{"formula": "Si dangling bond (backed by two C and one N) with added NH2 near the interface of nitrided SiO2 on 4H-SiC(11-20)", "case": "0.7 Å into the 4H-SiC from interface 1", "xc": "HISS", "remark": "one site in one model; shallow levels aren't counted; a lower structure may be missing; its depth differs with its charge", "charge state of lowest formation energy for EF from Ev to Ec of 4H-SiC [e]": 0.00}